[PBE+D3(BJ)] ilmenite-type magnesium metasilicate: calculated direct gap Eg,dir = 5.864 eV [experiment: MgSiO3 (enstatite, Pbca): band gap = 8.8 eV (300 K, normal-incidence specular reflectance)]
[HSE06] ScZnInO₄ (space group R3m, no. 160): calculated direct gap Eg,dir = 3.523 eV
[PBE+D3(BJ)] TiSnPtSe₆ (space group Cm, no. 8), atomically thin sheet, 3 monolayers: calculated direct gap Eg,dir = 0.515 eV
[PBE+D3] strontianite (SrCO3) (space group Pnma), (010) surface, 10.3 Å film: calculated direct gap Eg,dir = 3.624 eV
[PBEsol] calcium metavanadate (space group C2/m, no. 12), (1 1 0) surface plane, t_film = 6.8 Å: calculated direct gap Eg,dir = 2.869 eV
[LDA] RbLaF₄ (space group R3̄m, no. 166), (112̄0) surface plane, t_film = 4.2 Å: calculated direct gap Eg,dir = 6.061 eV
[HSE06@PBE] matlockite-type BaFI (space group P4/nmm, no. 129), (1 0 0) surface plane, t_film = 11.5 Å: calculated direct gap Eg,dir = 4.518 eV
[HSE06@PBE] In3Al3SbP2As3 (space group P31m), (10-10) surface, 6.2 Å film: calculated direct gap Eg,dir = 1.840 eV
[HSE06@PBE] zinc tin antimonide, thin film exposing the (110) face, t ≈ 9 Å, outermost Sb atoms replaced with As: calculated direct gap Eg,dir = 1.079 eV
[PBE] In3PAsSb (space group Imm2), (010) surface, 4.4 Å film: calculated direct gap Eg,dir = 1.013 eV
[HSE06@PBE] ordered Ga₀.₅Al₀.₅N (space group P3m1, no. 156), (112̄0) surface plane, t_film = 4.8 Å: calculated direct gap Eg,dir = 2.698 eV
[r2SCAN+rVV10] Al₃As₂Sb (space group P3m1, no. 156), (112̄0) surface plane, t_film = 8.3 Å: calculated direct gap Eg,dir = 1.478 eV